{"formula": "clean (0001) facet of Ru", "case": "reaction [C2H5O]* + Hf(NEtMe)4 → NEtMe* + [C2H5O]Hf(NEtMe)3 (Hf(NEtMe)4 = tetrakis(ethylmethylamido)hafnium) at a full inhibitor layer of ethanol (bound by EtOH → C2H5O* + ½ H2; 5.7 per nm²), 1.57 nm² cell", "xc": "optB88-vdW//r²SCAN+rVV10", "remark": "not checked against measurements; the separated products may be too high", "overall energy change of reaction from isolated reactants to isolated products [eV]": 0.57}
{"formula": "amorphous Al2O3 with 7.2 OH per nm²", "case": "reaction Hf(OiPr)4 → Hf(OiPr)3* + OiPr* (Hf(OiPr)4 = tetraisopropoxohafnium), 2.22 nm² cell", "xc": "optB88-vdW//r²SCAN+rVV10", "remark": "not checked against measurements; one patch of a glass that a learned potential made; other bonds change too; the slab has a lower form", "energy of the adsorbed products relative to the separated reactants [eV]": -2.92}